{"formula": "dissociation of adsorbed Co(CH2CHCH2)(CO)3 into adsorbed Co(CH2CHCH)(CO)3 and H on Co/Si-terminated CoSi(100) at a preadsorbed Si coverage of 14.1 nm⁻²", "case": "1.56 nm² surface supercell", "xc": "rev-vdW-DF2", "remark": "this method missed its lab check on clean surfaces' barriers; the surface itself rearranges", "forward barrier E_a,fwd, referenced to the adsorbed reactant [eV]": 1.07}
{"formula": "reaction Cu(hfac)(cod)* → Cu(cyclo[CCH2CH2CHCHCH2CH2CH])(hfac)* + H* on Al-terminated θ-CuAl2(001)", "case": "cod: 1,5-cyclooctadiene, hfac: hexafluoroacetylacetonate", "xc": "r²SCAN+rVV10//rev-vdW-DF2", "remark": "this method puts whole depositions too far uphill; a bond is so stretched that an adsorbate may be little more than its pieces; the surface itself rearranges", "energy of reaction with all species adsorbed separately [eV]": -0.41}
{"formula": "amorphous InGaZnO4 with 6.9 OH/nm²", "case": "band of the wag of SiH2 bonded to two O (mixed with the Si-O stretch of OH bonded to Si; one mode per cell) at the reacting site after the step O-SiH3* + H2O → O-SiH2(OH)* + H2 (earlier: SiH3(NiPr2) binds at O-H and loses NiPr2 as HNiPr2), 1.2 nm² supercell", "xc": "rev-vdW-DF2", "remark": "not checked against measurements; one small patch, and a learned potential made the glass; the product may have lower forms", "I_IR per cell (E ⊥ surface) [km/mol]": 0.0}
{"formula": "rutile germanium(IV) oxide", "sg": "No. 136", "case": "Cr substitutional on Ge (Cr_{Ge}), spin-polarized, total moment 2 μB at charge state 0 and 3 μB at charge state -1", "xc": "DD-r²SCAN", "remark": "such barriers missed their lab check, and real ones can be far lower", "classical e⁻ capture barrier (CCD curve crossing, q_initial = 0) [eV]": 1.43, "Marcus barrier for electron capture in charge state 0 [eV]": 1.51, "hole capture barrier E_b (classical, CCD, initial charge state q = -1) [eV]": 0.20, "hole capture barrier from Marcus theory (initial charge state -1) [eV]": 0.18}
{"formula": "elementary step Ni(CO)4* → Ni(CO)3* + CO* over the Si termination of NiSi2(111) in the presence of preadsorbed iodine (5.2 atoms/nm²)", "case": "1.15 nm² surface supercell", "xc": "optB88-vdW//rev-vdW-DF2", "remark": "the same calculation in rev-vdW-DF2 missed its lab check on clean surfaces' barriers; only an estimate, as no saddle converged", "forward barrier E_a,fwd, referenced to the adsorbed reactant [eV]": 1.03, "transition-state energy referenced to the vapour-phase reactant [eV]": 0.53}
{"formula": "bare Si(111)-(2×2) with adatoms and rest atoms", "case": "etch step CF3I(g) → CF3 (on 1 Si) + I (on 1 Si) (CF3I breaking its C-I bond), surface unit cell of 1.54 nm²", "xc": "r²SCAN+rVV10", "remark": "not checked against measurements", "reaction barrier with respect to the adsorbed reactant [eV]": 0.33, "energy of the TS referenced to the separated reactants [eV]": -0.22, "activation energy of the reverse reaction [eV]": 2.95}
{"formula": "tungstenite (tungsten(IV) sulfide)", "sg": "No. 194", "case": "Ta–vacancy complex (Ta_{W}–V_{W}), 2H polytype, at the measured lattice, charge -1, atom: S with 1 W at 2.37 Å and 1 Ta at 2.40 Å, 2.4 Å from the defect", "xc": "r²SCAN", "QTAIM atomic charge of S in the ground state [e]": -0.69, "Bader charge difference Δq of S (defective minus pristine crystal) [e]": -0.01}
{"formula": "gallium zinc oxide (amorphous, 1 Ga per 5 Zn)", "case": "O atom (of a hydroxyl; neighbours Zn at 2.06 Å (which has 4 O), Zn at 2.14 Å (5 O), Ga at 2.15 Å (5 O); H at 0.970 Å; 0.97 Å from the defect) at interstitial H (charge +1; as a hydroxyl; nearest metals Zn at 2.5 Å, Zn at 2.5 Å, Ga at 2.7 Å, Zn at 2.9 Å and Zn at 3.3 Å), spectral broadening 1 eV, measured ZnO peak used as the energy calibration standard", "xc": "r²SCAN with a full core hole", "remark": "not checked against measurements; a learned potential made the glass", "O K-edge XAS peak cross-section (1st of 2 peaks) [Mb]": 1.33, "oxygen K-edge photoabsorption cross section at peak 2 of 2 [Mb]": 0.83}
{"formula": "monoclinic (P21/c) HfO2 with Al on 12.5% of the cation sites and compensating vacancies on 3.12% of the O sites", "case": "clamped to the polar phase's (111) plane at 0% biaxial strain, in its own lowest orientation, one quasi-random Hf28Al4O62 cell", "xc": "r²SCAN+rVV10", "remark": "not checked against measurements; a more distorted form of the stress-free polar phase is lower", "relative energy with respect to the ferroelectric Pca2_1 film [meV per formula unit]": -15.8}
{"formula": "clean MgO(100) surface", "case": "reaction Mg* + 2 HCl(g) + DME(g) → Mg vacancy holding 2 H + MgCl2(DME)(g) (DME = 1,2-dimethoxyethane) at a top Mg atom (originally bonded to 5 O), surface unit cell of 1.41 nm²", "xc": "r²SCAN+rVV10", "remark": "not checked against measurements", "ΔE_rxn per atom removed (overall reaction) [eV]": -0.84}
{"formula": "NH2/NH-terminated β-Si3N4(0001) (6.0 NH2 nm⁻², 6.0 NH nm⁻²)", "case": "band of the antisymmetric Si-O stretch of O bonded to C and Si (one mode per cell) at the reacting site after the step N-H* + SiPh(OMe)3 → N-SiPh(OMe)2* + MeOH, 1.5 nm² supercell", "xc": "r²SCAN+rVV10", "remark": "such values missed their lab check in r2SCAN+rVV10; the product may have lower forms", "harmonic frequency [cm^-1]": 822, "harmonic wavenumber after deuteration (H → D) [cm^-1]": 792}
{"formula": "Ir(111) surface step N2O(a) → NO(a) + N(a) (1.9 MeCp/nm² preadsorbed)", "case": "1.61 nm² surface supercell", "xc": "rev-vdW-DF2", "remark": "the barrier may be too high, as the path starts above the reactants' lowest state", "length of the breaking N-N bond at the TS [Å]": 1.73, "TS imaginary mode frequency with a frozen slab (absolute value) [cm^-1]": 40, "Q_ads^TS (Bader, net) [e]": -0.77, "ZPE(TS) − ZPE(reactant state) [eV]": -0.03}